Simulation summary

β-quartz SiO₂ by HSE06+D3(BJ) → calculated band gap 7.4 eV; vs experiment: SiO2 (phase not stated): band gap = 9.0 eV (indirect)
ZnSiN2 (P-6m2) by DFT (LDA) → formation energy -0.1 eV/atom
Zr2GeSiO8 (P3m1) by DFT-PBE (remark: doubtful: it includes the strain energy of another functional's geometry) → formation energy -2.6 eV/atom
InAlP2 (P3m1) by DFT-PBEsol → volume 23 Å³/atom